* Ti2WPt3 (space group P3m1), under an applied pressure of 12 GPa: r²SCAN magnetic moment 0.3 μB/atom
* chalcopyrite CdSnP2 (space group I-42d), +1.5% biaxial strain in the (001) plane: HSE06 cell length a 6.021 Å, unit cell dimension c 11.38 Å, density ρ 4.716 g/cm3, mean nearest-neighbour (NN) spacing 2.542 Å, minimum distance from Cd to its nearest neighbors 2.600 Å, maximum first-shell bond length around cadmium 2.600 Å; vs experimental value: unstrained CdSnP2 (chalcopyrite, I-42d): a = 5.9, c = 11.518 Å (298 K), density 4.85 g/cm³ (298 K, X-ray)